First-principles data

[HSE06 at r2SCAN's lattice] diamond cubic Si [Fd-3m], interstitial B, charge +1, C3v symmetry, local vibrational mode: the only one: harmonic vibrational frequency (64-site supercell, single k-point) = 748 1/cm
[rev-vdW-DF2] amorphous SiO2 with 4.1 OH per nm², band of the bend of OH bonded to Si (mixed with the Si-O stretch of OH bonded to Si; one mode per cell) at the reacting site after the step O-H* + O-SiCl3* → (O)2SiCl2* + HCl (earlier: SiCl4 binds at O-H and loses Cl as HCl), 1.5 nm² cell (remark: such values missed their lab check in r2SCAN+rVV10; one small patch, and a learned potential made the glass; the product may have lower forms): band position (harmonic approximation) = 912 1/cm